DFT results

Formula  Case  Method  Remark  Gibbs free energy at 25 °C of the fifth transition structure (breaking Si–O bond) referenced to the infinitely separated reactants [kJ/mol]  Gibbs free energy change from the separated reactants to the product complex at 25 °C [kJ/mol]
aqueous Si-O scission with H2PO4⁻ as the etching species (Si(OSiH3)F2-OSiH3 cluster for SiO2)  3 extra explicit H2O, [etchant] = 1 M, associative pathway  r2SCAN-D4/SMD//B3LYP-D4  this method missed its lab check  38.0  14.8